Computed values

r²SCAN ΔSCF on r²SCAN+rVV10 geometries run on Cl–Si(100)(2×1) with one Si–Cl bond per dimer atom, F atom (bonded to Si of the surface; F-surface Si 1.58 Å; one of 2 alike) of reacted NF3 (split into N (on Si) and 3 × F (on Si)), adsorption density 0.85 nm⁻² (remark: other products may be lower) finished: F 1s core-level binding energy (CLBE, from the surface's pre-adsorption vacuum level, aligned to one measured peak) = 691.83 eV
PBEsol ΔSCF on r²SCAN+rVV10 geometries run on amorphous Al₂O₃ surface at a coverage of 7.2 OH per nm², F atom (in C2F3O2; bonded to C; one of 3 alike) of reacted CF3COOH (split into C2F3O2 (on Al) and H (on O)), adsorption density 0.90 nm⁻² (remark: its lab check passed, but had no case like this; one small patch, and a learned potential made the glass; the surface is metastable, as it has a lower form; other products may be lower) finished: F 1s core-level binding energy (CLBE, from the surface's pre-adsorption vacuum level, aligned to one measured peak) = 693.43 eV
PBEsol ΔSCF on r²SCAN+rVV10 geometries run on α-cristobalite SiO2(101) with 4.9 single silanols per nm², F atom (bonded to Al) of intact adsorbed AlF3, coverage 0.61 per nm² (remark: its lab check passed, but had no case like this) finished: F 1s core-level binding energy (CLBE, from the surface's pre-adsorption vacuum level, aligned to one measured peak) = 691.10 eV
PBEsol ΔSCF on r²SCAN+rVV10 geometries run on amorphous HfO₂ surface at a coverage of 6.7 OH per nm², F atom (bonded to Si, and to Hf of the surface) of intact adsorbed SiF4, adsorption density 0.84 nm⁻² (remark: its lab check passed, but had no case like this; one small patch, and a learned potential made the glass) finished: F 1s core-level binding energy (CLBE, from the surface's pre-adsorption vacuum level, aligned to one measured peak) = 690.14 eV
PBEsol ΔSCF on r²SCAN+rVV10 geometries run on β-Si3N4(0001) with 6.0 F and 6.0 NH per nm², surface F atom (bonded to Si; level with the surface's top heavy atom; one of 9 alike) (remark: its lab check passed, but had no case like this) finished: F 1s core-electron binding energy (CEBE) relative to vacuum after calibration to a single measured line = 691.75 eV
RPBE ΔSCF on r²SCAN+rVV10 geometries run on uncovered (110) face of molybdenum, F atom (bonded to Hf) of intact adsorbed HfF4, adsorption density 0.89 nm⁻² (remark: its lab check passed, but had no case like this) finished: binding energy of the F 1s photoemission line (zero at the Fermi level, calibrated using one measured line) = 684.63 eV
PBEsol ΔSCF on r²SCAN+rVV10 geometries run on uncovered (0001) face of ruthenium, F atom (bonded to Mo, and to Ru of the surface; F-Mo 2.10 Å, F-surface Ru 2.19 Å; one of 2 alike) of intact adsorbed MoF6, adsorption density 0.99 nm⁻² (remark: its lab check passed, but had no case like this; at best metastable, as a reacted form is lower) finished: binding energy of the F 1s photoemission line (zero at the Fermi level, calibrated using one measured line) = 683.38 eV
PBEsol ΔSCF on r²SCAN+rVV10 geometries run on bare amorphous InGaZnO4, F atom (bonded to Si) of intact adsorbed SiF4, coverage 0.86 per nm² (remark: its lab check passed, but had no case like this; one small patch, and a learned potential made the glass) finished: F 1s core-level binding energy (CLBE, from the surface's pre-adsorption vacuum level, aligned to one measured peak) = 690.89 eV